dissociative (e,2e) reaction of gas-phase YCl₂Br leading to neutral YClBr and the Cl⁺ ion | PBE0-D3(BJ)//ωB97X-D3(BJ) (remark: not checked against measurements) | thermodynamic energy threshold E_thr at 0 K: 18.21 eV
Ge(O)H⁺ (rearranged) + H + 2e⁻ channel in the electron ionization of gas-phase Ge(O)H₂ | ωB97M-V//ωB97X-D3(BJ) (remark: not checked against measurements; unsure, as CCSD(T) disagrees) | thermodynamic energy threshold E_thr at 0 K: 8.28 eV
the gas-phase dissociative electron attachment e⁻ + NbBr3 → NbBr2⁻ + Br | r2SCAN-D4//ωB97X-D3(BJ) (remark: not checked against measurements; a ground state's spin is unsure) | thermodynamic energy threshold E_thr at 0 K: 2.12 eV
gas-phase electron-impact dissociative ionization e + SbHF → SbF⁺ + H + 2e | r2SCAN-D4//ωB97X-D3(BJ) (remark: not checked against measurements) | thermodynamic energy threshold E_thr at 0 K: 11.27 eV
the gas-phase dissociative electron attachment e⁻ + ZnFI → ZnF⁻ + I | CCSD(T)//ωB97X-D3(BJ) (remark: not checked against measurements) | thermodynamic energy threshold E_thr at 0 K: 1.33 eV
the gas-phase dissociative ionization e⁻ + AgBr → Ag + Br⁺ + 2 e⁻ | r2SCAN-D4//ωB97X-D3(BJ) (remark: not checked against measurements; includes a large, rough spin-orbit shift) | thermodynamic energy threshold E_thr at 0 K: 14.65 eV
gas-phase reaction e + Si(NH₃) → Si⁺ + NH₃ + 2e | B2GP-PLYP-D3(BJ)//ωB97X-D3(BJ) (remark: not checked against measurements) | thermodynamic energy threshold E_thr at 0 K: 8.91 eV
the gas-phase dissociative electron attachment e⁻ + Mo(MeCp)(NO) → Mo(NO) + MeCp⁻ | B2GP-PLYP-D3(BJ)//ωB97X-D3(BJ) (remark: not checked against measurements; a ground state's spin is unsure; spin-contaminated) | thermodynamic energy threshold E_thr at 0 K: 2.15 eV
gas-phase ion-pair formation e⁻ + ZrCpMe2 → ZrCpMe⁺ + CH3⁻ + e⁻ | PBE0-D3(BJ)//ωB97X-D3(BJ) (remark: not checked against measurements) | thermodynamic energy threshold E_thr at 0 K: 8.70 eV
gas-phase electron-impact dissociative ionization HI + e⁻ → H⁺ + I + 2e⁻ | PBE0-D3(BJ)//ωB97X-D3(BJ) (remark: not checked against measurements) | thermodynamic energy threshold E_thr at 0 K: 16.57 eV
the gas-phase dissociative electron attachment e⁻ + SbI3 → SbI2⁻ + I | ωB97M-V//ωB97X-D3(BJ) (remark: not checked against measurements; a ground state's spin is unsure) | thermodynamic energy threshold E_thr at 0 K: -0.20 eV
gas-phase dissociative ionization e⁻ + 1-C4F8 → CF3CFCFCF2 + F⁺ + 2 e⁻, parent molecule: octafluoro-1-butene | PBE0-D3(BJ)//ωB97X-D3(BJ) | thermodynamic energy threshold E_thr at 0 K: 21.72 eV
the gas-phase dissociative electron attachment e⁻ + ZnEt2(NCMe) → ZnEt(NCMe)⁻ (as loosely held pieces) + C2H5, NCMe: acetonitrile | ωB97M-V//ωB97X-D3(BJ) (remark: not checked against measurements) | thermodynamic energy threshold E_thr at 0 K: 1.81 eV
gas-phase dissociative ionization e⁻ + EtCOMe → CH3CHC(O)CH3⁺ (rearranged) + H + 2 e⁻, parent molecule: 2-butanone | B2GP-PLYP-D3(BJ)//ωB97X-D3(BJ) (remark: this method's mean absolute error is over its lab check's limit) | thermodynamic energy threshold E_thr at 0 K: 10.69 eV
the gas-phase dissociative ionization e⁻ + AlMe(iBu) → AlMe + iBu⁺ (rearranged) + 2 e⁻ | PBE0-D3(BJ)//ωB97X-D3(BJ) (remark: not checked against measurements) | thermodynamic energy threshold E_thr at 0 K: 8.24 eV
gas-phase dissociative ionization e⁻ + Se(NHMe)2 → Se(NHMe) + NHMe⁺ (rearranged) + 2 e⁻ | B2GP-PLYP-D3(BJ)//ωB97X-D3(BJ) (remark: not checked against measurements) | thermodynamic energy threshold E_thr at 0 K: 8.01 eV